Computed values

- the second intermediate in the aqueous cleavage of the Si-O bond of Si(OH)2F-OSi(OH)3 (a cluster model of SiO2) by H2SO4, 3 further explicit waters, etchant at 1 mol/L, its parts already together, associative path; at this point: adduct: ωB97M-V/SMD//B3LYP-D4 Si-O Wiberg bond order (bond to the leaving group) 0.33, IAO charge on the central Si atom 1.94 e, partial charge on the leaving oxygen from intrinsic atomic orbital analysis -0.85 e
- argon–gold neutral-atom pair in isolation, lowest-energy state found, ratio of the interatomic potential to the unscreened nuclear repulsion: scalar-relativistic r²SCAN (remark: not checked against measurements) Coulomb screening factor for atoms 2.2 Å apart 9.16e-05, Coulomb screening factor for atoms 2.4 Å apart 4.27e-05, Coulomb screening factor for atoms 2.6 Å apart 1.87e-05, Coulomb screening factor for atoms 2.8 Å apart 6.14e-06, Coulomb screening factor for atoms 3 Å apart -5.7e-07